First-principles data

Task: estimate the DFT-PBE result for Ta2O5 in Pmmn (-1% biaxial strain in the (100) plane) (remark: doubtful: the cell's symmetry or starting geometry may have kept it from a lower structure).
Answer: hole conductivity effective mass (directional harmonic mean) 2.203 m₀, E_strain 3.316 meV per atom and mean biaxial stress (tension positive) -3.155 GPa

Q: What does BLYP give for AlCu in P-6m2?
A: The calculated band gap is 0.00 eV.
In the lab, AlCu (body-centered orthorhombic) shows a band gap of 0 eV (metallic, no gap).